* monoclinic HfO2(-111), OH-terminated with 2.3 terminal and 2.3 bridging groups per nm², to which 0.8 HCl per nm² were added, recoil ejection of Cl from the surface, outward normal impulse on an outermost chlorine atom bound to 1 surface hafnium atom, 1.31 nm² simulation cell at 0 K: DFT-r2SCAN pre-recoil Cl–Hf bond distance between the kicked species and the surface 2.49 Å, q_Bader of the kicked Cl (before the kick) -0.71 e, pre-recoil average Bader net charge of the hafnium atoms bonded to it 2.64 e